formula	case	theory	remark	initial-state O 1s binding-energy shift (relative to its element's mean in the defect-free film) [eV]	initial-state O 1s binding-energy shift (relative to the same atom without the defect) [eV]
amorphous InGaZnO4 generated with a cooling rate of 270 K/ps	O atom (bonded to 1 In, 1 Ga and 1 Zn; 3.76 Å from the defect) at an O vacancy (charge +2; the missing O was bonded to 1 In and 2 Zn; nearest metals Zn at 2.6 Å, Zn at 2.7 Å, In at 3.1 Å, Zn at 3.5 Å and Ga at 3.6 Å)	r2SCAN meta-GGA	not checked against measurements; a learned potential made the glass; includes a lasting rearrangement of the glass; without the cell's charged background, about 0.2 eV higher per unit of positive charge; with the core hole its sign may differ	-0.20	-0.14